We ran DFT-PBEsol on a neutral Zn vacancy (next to 4 Se) in Cd2Zn2SSe3 in Amm2 (32-atom cell) (remark: doubtful: the moment doesn't fit the electron count, so bands are partly filled on this k-mesh) and found that its total magnetization of the cell is 0.590 μB and its largest on-site spin moment is 0.077 μB.

When the neutral carbon vacancy (V(C)) (next to 3 Hf and 3 Nb) in C6 Hf2 Nb3 Ta1 in P3̄m1 (48-atom host supercell, chemical potentials taken from the elemental phases) is calculated with DFT-PBEsol (remark: doubtful), the defect formation enthalpy ΔH_f is 0.9 eV.